Calculated properties

According to r2SCAN meta-GGA, Ir2Hf2Ca (space group I4/mmm) (on the lattice of CaNb2Ir2) has a theoretical bandgap of 0.0 eV.
At the DFT (PBEsol) level, HfBa2Se4 (space group I4/mmm) shows an orientationally averaged effective hole mass (harmonic average) of 0.690 m_0, a G_VRH of 25.71 GPa, an E_VRH of 66.53 GPa, a C11 of 113.8 GPa and a C12 of 21.92 GPa.
At the DFT (PBEsol) level, In3CuLa4 (space group Pmm2) (+1% uniaxial strain along [010], other dimensions held) (remark: without LO-TO splitting) shows a highest optical phonon frequency at Γ of 168 1/cm.
At the DFT-LDA level, CsKLi2Se2 (space group P4mm) shows an effective mass of electrons of 0.27 m_0.
At the HSE06 hybrid DFT level, Mg3N2 (space group P63/mmc) (-2.25% biaxial strain in the (0001) plane) (remark: without LO-TO splitting) shows a highest optical phonon frequency at Γ of 709 1/cm.
According to HSE06 hybrid DFT, CoPd3 (space group P4/mmm) (-1% biaxial strain in the (001) plane) has a total magnetic moment per atom of 0.8 μB per atom. Experiment gives unstrained CoPd3 (phase not stated) a saturation moment per atom of 0.85 μB (extrapolated to 0 K and infinite field, magnetic induction).
At the LAK level, Ga2YLa (space group Amm2) shows an average DOS within approximately ±0.2 eV of the Fermi level of 0.620 states/eV per atom and a mean magnitude of the group velocity on the Fermi surface of 2.713 10⁵ m/s.
At the r2SCAN+D3(BJ)-ATM level, Hf2La2O7 (space group C2/m) shows an average electronic part of the relative permittivity of 3.503 and a n∞ (orientational average) of 1.872.